Calculated properties

Crystal & Case & Method & Remark & ¹⁷O C_Q [MHz] \\
\hline
low-density a-InGaZnO4 model with ρ = 5.24 g·cm⁻³ & O atom (bonded to 1 In, 1 Ga and 1 Zn; 3.54 Å from the defect) at interstitial H (charge -1; as a hydroxyl; nearest metals Zn at 2.4 Å, In at 2.7 Å, Zn at 2.8 Å, In at 2.9 Å and In at 2.9 Å) & LAK on r2SCAN geometries & such values missed their lab check; a learned potential made the glass; it may ionize in a larger cell; metals trap two of the electrons, and in HSE06 such forms are almost never as stable as charge +1 & 4.98 \\